Computed values

Al₃Y₃La₃LiSe₁₄(100) [#1]; r2SCAN+rVV10; surface energy 0.6 J/m2
CsCaLaNi6P6 [P4/nmm], (001) surface, no spin; r2SCAN meta-GGA; surface energy 0.4 J/m2
ordered Ge₀.₅Si₀.₅O₂(021) [#13]; r2SCAN meta-GGA; surface energy 1.3 J/m2
NaCl-type lanthanum mononitride(100); r2SCAN meta-GGA; surface energy 0.6 J/m2